We ran DFT-PBEsol on ZnCd₅S₄Se₂ (Cm) and found that its average electron effective mass is 0.10 m0.